Formula	Case	Theory	Remark	+5/+4 trap level above the valence band edge of amorphous InGaZnO₄ [eV]
V_O with SH added, near the amorphous SiO₂/amorphous InGaZnO₄ interface	depth in a-InGaZnO₄ = 0.8 Å, relative to interface 1	hybrid DFT (HSE06)	one site in one model; one charge is only metastable; the glass itself may hold the carrier; the passivant doesn't stay bonded at the defect; includes a wider rearrangement of the stack; an unsure charge correction; this method missed its lab check	2.97